DFT results

When the Hf$_{Al}$-H$_{i}$ associate in θ-Al$_2$O$_3$ (C2/m) (charge -1, Cs symmetry, local vibrational mode: the 3rd highest of 3) is calculated with r2SCAN meta-GGA, the harm. freq. is 1303 cm^-1 and the harmonic wavenumber for a supercell of 100 lattice sites with single-k-point sampling is 1321 cm^-1.
When the band of the antisymmetric B-Cl stretch of Cl bonded to B (one mode per cell) at the reacting site after the step BCl3(g) → BCl2* + Cl* (at two bonded surface atoms (bare Si and bare Si)) on Si(110) with adsorbed H covering the rest of the surface (1.3 nm² cell) is calculated with DFT (PBEsol) (remark: the product may have lower forms), the harm. freq. is 885 cm^-1.